With rVV10+SOC, we obtain for an atomically thin sheet of PuBr3 (No. 63) (1 layer) (remark: doubtful) a density of states within about 0.2 eV of the Fermi energy of 1.534 states/eV per atom.
Calculations on the (11-20) surface of RbScS2 (R-3m) (5.7 Å film) with r²SCAN+D3(BJ)-ATM yield an electron affinity of 2.53 eV.
With DFT (r2SCAN), we obtain for CsPbI3 (No. 63) a calculated band gap Eg of 2.77 eV.
With TASK, we obtain for the (11-20) surface of NiSiP2 (No. 156) (5.2 Å film) a density of states within about 0.2 eV of the Fermi energy of 0.281 states/eV per atom.
Calculations on ScAgTiSeS3 (No. 12) with PET-OMAD-S (machine-learned potential) yield a K0 of 74 GPa.
Calculations on an atomically thin sheet of VPtS4 (No. 12) (1 layer) with r²SCAN+rVV10 yield an energy of cleavage of 0.38 J m⁻².
With TASK, we obtain for a (100) thin film of IrCu (about 11 Å thick ({111} on the underlying cubic axes), with Ag for the outermost Cu) a density of states within about 0.2 eV of the Fermi energy of 1.117 states/eV per atom.
With DFT (r2SCAN), we obtain for the neutral nitrogen self-interstitial (N_i) in GaAlNP (No. 31) (32-atom cell) (remark: doubtful) a net magnetic moment of the simulation cell (spin only) of 1 μ_B and a largest local spin magnetic moment μ_spin of 0.281 μ_B.
Calculations on Fe6AlSi5 (No. 71) with PET-OMat-S (machine-learned potential) (remark: without LO-TO splitting) yield a highest-frequency Γ mode without LO–TO splitting of 410 1/cm.
Calculations on an atomically thin sheet of Bi2Te3 with HSE12 yield an IP of 5.81 eV.
Calculations on Ge substituting for C in Si5C (P-3m1) (1 in 6) with DFT (r2SCAN) yield an a-axis lattice constant of 3.646 Å, a c-axis length of 18.02 Å, an average nearest-neighbor distance at the 4-coordinate dopant site of 2.427 Å and a change in average atomic volume of 3.272 %.
With hybrid DFT (HSE06), we obtain for the (001) surface of BeTlBr3 (C2/m) (16.3 Å film) a γ_surf of 0.02 J m⁻².